[derived from AFQMC on cohesion (with the RPA's size correction)] MoAgAsS in R3m: cohesive energy gain due to electron correlation = 3.58 eV/atom